Calculated properties

compound; symmetry; method; strain ε of the best symmetry-retaining coincidence lattice with Fe(001) [%]; minimum coincidence cell area A_min on Fe(001) (misfit ≤ 2%) [Å²]; misfit strain for the best simple symmetry-preserving match to Fe(001) [%]; strain ε at the optimal simple lattice match with Fe(001) [%]
Ca2TbMgMn3As3O3; P4/nmm, no. 129; r²SCAN; 2.0; 16; 2.0; 2.0